{"formula": "C7H6ClNO2", "sg": "P-1", "xc": "HSE06+D3", "calculated energy band gap [eV]": 4.71}
{"formula": "Mg₅Ag₆Ga", "sg": "Immm", "xc": "HSE06", "volume [Å3/atom]": 18.1}
{"formula": "alpha-CO", "sg": "P2₁3", "xc": "LDA", "E_f [eV/atom]": -0.18}
{"formula": "CoN", "sg": "F-43m", "case": "+1% biaxial strain in the (110) plane", "xc": "CHGNet 0.3.0 (machine-learned potential)", "volume [Å3/atom]": 9.6}
{"formula": "LiAu₂", "sg": "Fd3̄m", "xc": "PBEsol", "remark": "doubtful", "average of the 6 shortest interatomic distances from the Au site [Å]": 2.709}
{"formula": "p-chloranil (C₆Cl₄O₂)", "case": "+1.5% (001) biaxial strain, out-of-plane dimension fixed", "xc": "HSE06+D3", "remark": "doubtful", "electron effective mass m* [m_e]": 4.89}
{"formula": "Hg₃ZnS₂Te₂", "sg": "P3m1", "case": "(0001) biaxial strain, ε = +2.4%", "xc": "PBEsol", "strain energy [meV/atom]": 8.113, "mean in-plane stress σ_∥ (positive = tensile) [GPa]": 1.921}
{"formula": "CuAg₅", "sg": "Cmmm", "case": "(001) biaxial strain, ε = -1.5%", "xc": "r2SCAN", "strain energy [meV/atom]": 2.601, "mean in-plane stress σ_∥ (positive = tensile) [GPa]": -1.583}
{"formula": "W6Mo3Cr3C7N5", "sg": "P1", "case": "+1% biaxial strain in the (001) plane", "xc": "r2SCAN", "electronic density of states near the Fermi level (within about 0.4 eV) [states/eV per atom]": 0.335, "strain energy [meV/atom]": 4.510, "mean in-plane stress σ_∥ (positive = tensile) [GPa]": 7.280}
{"formula": "In₃Ga₃PAs₅", "sg": "R3", "case": "uniaxial strain ε = -0.5% along [0001]", "xc": "PBEsol", "volume [Å3/atom]": 24.9}
{"formula": "AlGeTe3", "sg": "P-31m", "xc": "AK13", "calculated energy band gap [eV]": 1.66}
{"formula": "MgCu₅S₃Te₃", "sg": "P3m1", "xc": "HSE06", "calculated energy band gap [eV]": 0.00}
{"formula": "Mg₅Ag₆Al", "sg": "Immm", "case": "lattice parameters set to Mg₅Ag₆In values", "xc": "r2SCAN", "⟨d_NN⟩ [Å]": 2.820, "average of the 14 shortest interatomic distances from the Al site [Å]": 3.033}
{"formula": "Ni₅Ag₄", "sg": "I4/mmm", "xc": "PET-OMat-S (machine-learned potential)", "frequency of the lowest Γ-point optical mode (negative values denote imaginary frequencies) [cm-1]": 56.62}
{"formula": "Li₂Sn₃PbTe₆", "sg": "C2/m", "xc": "r2SCAN", "average of the 6 shortest interatomic distances from the Pb site [Å]": 3.164}
{"formula": "Ta₇V", "sg": "R3̄m", "xc": "LDA", "electronic density of states near the Fermi level (within about 0.2 eV) [states/eV per atom]": 1.435}